Within ωB97M-V/SMD//B3LYP-D4 with no outer waters, [PbBr(H$_{2}$O)$_{4}$]⁺ in aqueous solution (roughly square pyramidal, singlet) is found to have an intrinsic atomic orbital charge on Pb of 1.21 e, an intrinsic atomic orbital charge on the Br ligand of -0.65 e, a mean intrinsic atomic orbital charge per water ligand of 0.11 e and an intrinsic atomic orbital charge on the most positive H of 0.428 e.